r2SCAN meta-GGA gives Ba<sub>3</sub>Ag<sub>3</sub>AuIn<sub>2</sub> (space group Cm) (+0.5% (100) biaxial strain) a longest distance from Ag to its first shell of neighbours of 3.615 Å and a strain normal to the (100) plane of -0.497 %.